Calculated properties

When tetragonal Sr2CaPt4In3 (space group P-4m2) is calculated with r2SCAN meta-GGA, the Pt–In nearest-neighbor distance is 2.66 angstrom, the Ca–Pt nearest-neighbor distance is 2.83 angstrom and the Sr–Pt nearest-neighbor distance is 3.44 angstrom.

We ran r²SCAN+U on monoclinic Li4Cr3Ti5O16 (space group Cm) and found that its Li–O nearest-neighbor distance is 1.75 angstrom, its Ti–O nearest-neighbor distance is 1.92 angstrom and its Cr–O nearest-neighbor distance is 1.93 angstrom.

We ran r2SCAN meta-GGA on orthorhombic Ni6RuPt5 (space group Immm) and found that its Ni–Pt nearest-neighbor distance is 2.58 angstrom and its Ni–Ru nearest-neighbor distance is 2.60 angstrom.

When monoclinic SnSbTeSe2 (space group P21/m) is calculated with r²SCAN+rVV10, the Sn–Se nearest-neighbor distance is 2.73 angstrom, the Sb–Se nearest-neighbor distance is 2.74 angstrom and the Sb–Te nearest-neighbor distance is 3.05 angstrom.

When tetragonal CaRhGa3 (space group I4mm) is calculated with r2SCAN meta-GGA, the Rh–Ga nearest-neighbor distance is 2.42 angstrom and the Ca–Ga nearest-neighbor distance is 3.17 angstrom.

When monoclinic CoPdTe4 (space group P2/m) is calculated with r²SCAN+rVV10, the Co–Te nearest-neighbor distance is 2.53 angstrom and the Pd–Te nearest-neighbor distance is 2.68 angstrom.

When C10H22MgO2 (space group C2/c) is calculated with r²SCAN+rVV10, the H–C nearest-neighbor distance is 1.09 angstrom, the C–O nearest-neighbor distance is 1.44 angstrom and the Mg–O nearest-neighbor distance is 2.07 angstrom.

When orthorhombic V12NiSi3 (space group Pmmm) is calculated with r2SCAN meta-GGA, the first-neighbor distance r(V–V) is 2.20 angstrom, the V–Ni nearest-neighbor distance is 2.58 angstrom and the V–Si nearest-neighbor distance is 2.58 angstrom.

We ran r²SCAN+rVV10 on Rb3VO3S (space group R3c) and found that its V–O nearest-neighbor distance is 1.69 angstrom, its V–S nearest-neighbor distance is 2.25 angstrom and its Rb–O nearest-neighbor distance is 2.81 angstrom.

When triclinic C14H13NO3S (space group P-1) is calculated with r²SCAN+rVV10, the H–N nearest-neighbor distance is 1.04 angstrom, the C–H nearest-neighbor distance is 1.08 angstrom, the C–O nearest-neighbor distance is 1.24 angstrom, the first-neighbor distance r(C–C) is 1.38 angstrom, the C–N nearest-neighbor distance is 1.40 angstrom and the O–S nearest-neighbor distance is 1.44 angstrom.

When triclinic C9H13N5O6 (space group P-1) is calculated with r²SCAN+rVV10, the first-neighbor distance r(C–C) is 1.38 angstrom.

We ran r²SCAN+rVV10 on orthorhombic Ba3PbTe4 (space group Pmmm) and found that its Pb–Te nearest-neighbor distance is 3.36 angstrom and its Ba–Te nearest-neighbor distance is 3.42 angstrom.

When tetragonal NbPd12Ga3 (space group P4/mmm) is calculated with r2SCAN meta-GGA, the Pd–Ga nearest-neighbor distance is 2.67 angstrom, the Nb–Pd nearest-neighbor distance is 2.75 angstrom and the first-neighbor distance r(Pd–Pd) is 2.75 angstrom.

When monoclinic KLiTlBr3 (space group P21/m) is calculated with r²SCAN+rVV10, the Li–Br nearest-neighbor distance is 2.45 angstrom, the Tl–Br nearest-neighbor distance is 3.08 angstrom and the K–Br nearest-neighbor distance is 3.23 angstrom.

When monoclinic CsAgScTe3 (space group P21/m) is calculated with r²SCAN+rVV10, the Ag–Te nearest-neighbor distance is 2.77 angstrom, the Sc–Te nearest-neighbor distance is 2.91 angstrom and the Cs–Te nearest-neighbor distance is 3.77 angstrom.

We ran r2SCAN meta-GGA on HP-LaPdSn and found that its Pd–Sn nearest-neighbor distance is 2.83 angstrom and its La–Pd nearest-neighbor distance is 3.13 angstrom.

When monoclinic Ba3Ag2Si2 (space group C2/m) is calculated with r2SCAN meta-GGA, the first-neighbor distance r(Si–Si) is 2.41 angstrom, the Ag–Si nearest-neighbor distance is 2.64 angstrom and the Ba–Ag nearest-neighbor distance is 3.36 angstrom.

We ran r2SCAN meta-GGA on monoclinic Sc2W4Ga3C3 (space group C2/c) and found that its W–C nearest-neighbor distance is 2.07 angstrom, its Sc–C nearest-neighbor distance is 2.31 angstrom and its first-neighbor distance r(Ga–Ga) is 2.73 angstrom.

When Y2Zr4In3N3 (space group C2/c) is calculated with r2SCAN meta-GGA, the Zr–N nearest-neighbor distance is 2.25 angstrom, the Y–N nearest-neighbor distance is 2.44 angstrom and the first-neighbor distance r(In–In) is 3.07 angstrom.

When SrCdBiI (space group R-3m) is calculated with r²SCAN+rVV10, the Cd–Bi nearest-neighbor distance is 2.96 angstrom and the Sr–I nearest-neighbor distance is 3.29 angstrom.

We ran r2SCAN meta-GGA on Ca3Pt8Sb (space group R3m) and found that its first-neighbor distance r(Pt–Pt) is 2.67 angstrom, its Pt–Sb nearest-neighbor distance is 2.75 angstrom and its Ca–Pt nearest-neighbor distance is 3.03 angstrom.

When Ca2IrPd3Ga4 (space group P-4m2) is calculated with r2SCAN meta-GGA, the Pd–Ga nearest-neighbor distance is 2.48 angstrom, the Ir–Ga nearest-neighbor distance is 2.49 angstrom and the Ca–Ga nearest-neighbor distance is 3.23 angstrom.

When tetragonal TiV3Pd12 (space group P4/mmm) is calculated with r2SCAN meta-GGA, the V–Pd nearest-neighbor distance is 2.71 angstrom, the first-neighbor distance r(Pd–Pd) is 2.74 angstrom and the Ti–Pd nearest-neighbor distance is 2.74 angstrom.

We ran r²SCAN+rVV10 on triclinic C10H8BiCl3N2 (space group P-1) and found that its H–C nearest-neighbor distance is 1.08 angstrom, its N–C nearest-neighbor distance is 1.34 angstrom, its first-neighbor distance r(C–C) is 1.38 angstrom, its N–Bi nearest-neighbor distance is 2.49 angstrom, its H–Cl nearest-neighbor distance is 2.51 angstrom and its Bi–Cl nearest-neighbor distance is 2.54 angstrom.

We ran r²SCAN+rVV10 on monoclinic CH6MnN10 (space group P21/c) and found that its N–H nearest-neighbor distance is 1.03 angstrom, its C–H nearest-neighbor distance is 1.09 angstrom, its first-neighbor distance r(N–N) is 1.17 angstrom and its Mn–N nearest-neighbor distance is 2.15 angstrom.

We ran r2SCAN meta-GGA on La2Rh (space group Pnma) and found that its La–Rh nearest-neighbor distance is 2.55 angstrom.

When hexagonal Rb3OI (space group P63/mmc) is calculated with r²SCAN+rVV10, the Rb–O nearest-neighbor distance is 2.68 angstrom and the Rb–I nearest-neighbor distance is 3.90 angstrom.

We ran r2SCAN meta-GGA on RhGeRuO6 (space group P42nm) and found that its Ge–O nearest-neighbor distance is 1.89 angstrom, its Ru–O nearest-neighbor distance is 1.94 angstrom and its Rh–O nearest-neighbor distance is 1.96 angstrom.

When orthorhombic Nb4AuC2 (space group Cmcm) is calculated with r2SCAN meta-GGA, the Nb–C nearest-neighbor distance is 2.17 angstrom and the Nb–Au nearest-neighbor distance is 2.71 angstrom.

When baddeleyite-type lutetium oxide fluoride is calculated with r2SCAN meta-GGA, the Lu–O nearest-neighbor distance is 2.18 angstrom and the Lu–F nearest-neighbor distance is 2.24 angstrom.

We ran r2SCAN meta-GGA on orthorhombic Mg6Ag2Al (space group Immm) and found that its Mg–Ag nearest-neighbor distance is 2.70 angstrom, its Ag–Al nearest-neighbor distance is 2.71 angstrom and its Mg–Al nearest-neighbor distance is 2.94 angstrom.

When hexagonal MgRh6Ge3P (space group P-6m2) is calculated with r2SCAN meta-GGA, the Rh–Ge nearest-neighbor distance is 2.43 angstrom, the Rh–P nearest-neighbor distance is 2.43 angstrom and the Mg–Ge nearest-neighbor distance is 3.01 angstrom.